First-principles data

the aqueous cleavage of the Si-Ge bond of SiH2(GeH3)-GeH3 (a cluster model of SiGe) by HF2⁻, 3 further explicit waters, etchant at 1 mol/L, associative path by ωB97M-V/SMD//B3LYP-D4 (remark: this method missed its lab check; no saddle was found, so a constrained structure stands in for it) → G_rel(TS2) at 25 °C (Si–Ge bond rupture, isolated reactants = 0) 75.4 kJ/mol
the aqueous cleavage of the Si-O bond of Si(OH)3-OZr(OH)3 (a cluster model of a silicate of Zr) by water (helped by H3PO4), 3 further explicit waters, etchant at 1 mol/L, associative path by LC-ωPBE-D3(BJ)/SMD//B3LYP-D4 (remark: this method missed its lab check; in ωB97M-V/SMD it lies below a neighboring minimum, so is no barrier from that side; includes the metal's uptake of water; the metal may hold too few waters; forms with a further bridge, which can be much lower, were left out) → TS2 free energy referenced to the free reactants (H-transfer step, T = 25 °C) 3.0 kJ/mol
the aqueous cleavage of the Ge-Si bond of Ge(SiH3)(OH)2-SiH3 (a cluster model of SiGe) by HCl, 3 further explicit waters, etchant at 1 mol/L, its parts already together, direct path with no adduct by ωB97M-V/C-PCM//B3LYP-D4 (remark: this method missed its lab check; in ωB97M-V/SMD it lies below a neighboring minimum, so is no barrier from that side) → TS2 free energy vs. free reactants (2 H transfers, 25 °C) 134.8 kJ/mol
aqueous hydrolysis of the Si-O bond of Si(NH2)(OH)2-OSiH3 (SiON cluster model) assisted by H3PO4, with 3 extra explicit water molecules and 1 M etchant, via an associative route by r2SCAN-D4/SMD//B3LYP-D4 (remark: this method missed its lab check; in ωB97M-V/SMD it lies below a neighboring minimum, so is no barrier from that side) → TS2 free energy referenced to the free reactants (H-transfer step, T = 25 °C) -12.7 kJ/mol, Gibbs energy ΔG of transition state 3 (hydrogen transfer step) with respect to infinitely separated reactants at 25 °C 3.7 kJ/mol
Si–O bond cleavage in Si(OSiH3)3-OH (SiO2 cluster model) by HF with acetic acid in aqueous solution, 3 extra explicit H2O, [preassociated etchant] = 1 M, associative mechanism by ωB97M-V/SMD//B3LYP-D4 (remark: this method missed its lab check; in ωB97M-V/SMD it lies below a neighboring minimum, so is no barrier from that side) → TS2 free energy referenced to the free reactants (H-transfer step, T = 25 °C) 39.0 kJ/mol
aqueous Si(OSiH3)2(OH)–F + H2O reaction (Si–F cleavage assisted by HF, cluster model of fluorinated SiO2), with 3 extra explicit water molecules and 1 M etchant, via an associative route by ωB97M-V/SMD//B3LYP-D4 (remark: this method missed its lab check; in ωB97M-V/SMD it lies below a neighboring minimum, so is no barrier from that side) → TS2 free energy referenced to the free reactants (H-transfer step, T = 25 °C) 56.7 kJ/mol
attack of two HF molecules in water that cleaves the Si–O bond of Si(OSiH3)F2-OSiH3 (a molecular model of SiO2), 3 extra explicit H2O, [preassociated etchant] = 1 M, associative mechanism by r2SCAN-D4/SMD//B3LYP-D4 (remark: this method missed its lab check; in ωB97M-V/SMD it lies below a neighboring minimum, so is no barrier from that side) → TS2 free energy vs. free reactants (2 H transfers, 25 °C) 32.6 kJ/mol
aqueous-phase silicon–oxygen bond cleavage by HF with participation of H3O⁺ in hydrogen silsesquioxane modeled as the SiH(OSiH3)2–OSiH3 cluster, 3 extra explicit H2O, [preassociated etchant] = 1 M, associative mechanism by r2SCAN-D4/SMD//B3LYP-D4 (remark: this method missed its lab check; in ωB97M-V/SMD it lies below a neighboring minimum, so is no barrier from that side) → G_rel(TS2) at 25 °C (Si–O bond rupture, isolated reactants = 0) 56.7 kJ/mol
Si–O bond-breaking reaction of the SiO2 model cluster Si(OSiH3)2(OH)-OSiH3 with HF and HCl in water, 3 extra explicit H2O, [preassociated etchant] = 1 M, associative mechanism by LC-ωPBE-D3(BJ)/SMD//B3LYP-D4 (remark: this method missed its lab check; in ωB97M-V/SMD it lies below a neighboring minimum, so is no barrier from that side) → TS2 free energy referenced to the free reactants (H-transfer step, T = 25 °C) 44.3 kJ/mol
the aqueous oxidation of the Si-Ge bond of SiH2(OH)-GeH3 (a cluster model of SiGe) by peracetic acid, 3 further explicit waters, etchant at 1 mol/L, multistep oxidation by ωB97M-V/C-PCM//B3LYP-D4 (remark: this method missed its lab check; in ωB97M-V/SMD it lies below a neighboring minimum, so is no barrier from that side) → TS2 free energy vs. free reactants (2 H transfers, 25 °C) 73.4 kJ/mol
aqueous cleavage of the Si-O bond of SiH(SiH3)2-OH (a cluster model of silicon) by HF with H3O⁺, 3 extra explicit H2O, [preassociated etchant] = 1 M, associative mechanism by ωB97M-V/SMD//B3LYP-D4 (remark: this method missed its lab check; no saddle was found, so a constrained structure stands in for it) → G_rel(TS2) at 25 °C (Si–O bond rupture, isolated reactants = 0) 27.3 kJ/mol
the aqueous cleavage of the Si-O bond of Si(OH)2F-OSiH3 (a cluster model of SiO2) by H3PO4 with H3O⁺, 3 further explicit waters, etchant at 1 mol/L, its parts already together, associative path by ωB97M-V/C-PCM//B3LYP-D4 (remark: this method missed its lab check; in ωB97M-V/SMD it lies below a neighboring minimum, so is no barrier from that side) → TS2 free energy vs. free reactants (2 H transfers, 25 °C) 64.4 kJ/mol, ΔG‡ for Si-O bond cleavage via TS3 measured from the separated reactants at 25 °C 61.6 kJ/mol